crystal, space group, case, theory, remark, "theoretical direct gap Eg,dir [eV]"
HfO3Zn, "R-3, no. 148", -, r²SCANh, -, 5.819
Li2O, "P42/mnm, no. 136", -, GW (G₀W₀@r²SCAN), -, 5.922
Pb5S5SeSn, "Pm, no. 6", "ε_[100] = +1%, uniaxial", r2SCAN, -, 0.323
CSi5, "R32, no. 155", biaxially strained by +0.5% in the (0001) plane, N12, doubtful: the gap is so narrow that the bands may be crossed or inverted, 0.937